Calculated properties

[HSE06] O vacancy near the amorphous Al₂O₃/β-Ga₂O₃(2̄01) interface, 3.1 Å into the β-Ga2O3 from interface 2, at a site bonded to 3 Ga (remark: one site in one model; a metastable level; this method missed its lab check): (+2/+1) CTL referenced to the VBM of β-Ga₂O₃ = 3.60 eV, transition level below conduction band of β-Ga2O3 (+2/+1) = 0.59 eV, (+2/+1) charge transition level above the a-Al₂O₃ VBM = 2.90 eV, trap depth below the conduction band of amorphous Al₂O₃, +2/+1 transition = 2.54 eV, (+1/0) CTL referenced to the VBM of β-Ga₂O₃ = 3.10 eV, transition level below conduction band of β-Ga2O3 (+1/0) = 1.09 eV